crystal & case & method & remark & lg(k_fwd/s⁻¹) at 200 °C & lg(k_fwd/s⁻¹) at 300 °C & lg(k_fwd/s⁻¹) at 400 °C & 300 °C reverse rate constant per site at unit coverages, log10(k/s⁻¹) & common logarithm of the reaction probability per surface collision from the gas phase at 300 °C, layer blocking not included \\
\hline
the reaction RhCl3* → RhCl2* + Cl* on Rh(111) precovered with 9.9 O per nm² & 1.01 nm² cell & harmonic transition-state theory on rev-vdW-DF2 & this method missed its lab check on clean surfaces' barriers; the layer rearranges into a higher form than its reference, and a lower one may exist; the search may have missed a lower arrangement of the layer & 6.6 & 7.7 & 8.5 & 10.8 & 0.0 \\